amorphous Ge24Sb19Se43Te14 / r2SCAN+rVV10 (remark: a learned potential made the glass) / mass density ρm: 5.014 g/cc / Young's modulus (Y): 20.3 GPa / average coordination number Z: 2.71 / average nearest-neighbor bond length: 2.576 Å / formation energy relative to the pure elements: -0.123 eV/atom
amorphous As27In8Se65 / r2SCAN (remark: a learned potential made the glass) / static relative permittivity: 13.5